Computed values

compound	symmetry	system	theory	remark	result
AlGa$_{5}$P$_{2}$NAs$_{3}$	Pm	-	SCAN	doubtful: it includes the strain energy of another functional's geometry	mixing energy relative to Ga$_{5}$AlP$_{3}$As$_{3}$ and Ga$_{5}$AlN$_{3}$As$_{3}$ in the Pm structure 46.02 meV atom⁻¹
Fe$_{2}$ThCSi	Cmcm	neutral silicon monovacancy (V$_{Si}$), 30 atoms per supercell	DFT (r2SCAN)	doubtful	density of states within about 0.4 eV of the Fermi energy 0.542 states/eV per atom; spin polarisation of the electronic states near the Fermi level 2.46 %; net spin magnetisation per cell 2.992 μB; maximum atom-resolved spin moment 2.252 μB
Re$_{2}$Sn$_{2}$AsS$_{7}$	Cm	widely separated impurity pair	DFT-LDA	doubtful: it includes the strain energy of another functional's geometry	pair binding energy (negative = bound) 0.208 eV
SiO2	P1	B substituting for Si (site 3 of 4), 1 in 8	revPBE	-	net spin magnetisation per cell 1 μB; maximum atom-resolved spin moment 0.375 μB
PtAl	-	(001) film, about 7 Å thick	DFT (PBEsol)	-	lattice parameter along the a axis 4.868 angstrom; b-axis lattice constant 4.868 angstrom; average nearest-neighbor distance 2.523 angstrom; vertical distance between the top and bottom atoms 5.564 angstrom
WC-type niobium nitride	P$\bar{6}$m2	(11$\bar{2}$0) surface plane, 5.9 Å thick film	DFT (PBE)	-	density of states within about 0.2 eV of the Fermi energy 0.614 states/eV per atom
GaInPAs	R3m	silicon incorporated on the arsenic sublattice (Si$_{As}$) (next to 4 Ga), on 1 of 8 sublattice sites	DFT (PBEsol)	-	ΔE$_{sub}$ 1.2 eV
LaPd5	P6/mmm	-	DFT (PBE)	-	density of states within about 0.4 eV of the Fermi energy 0.718 states/eV per atom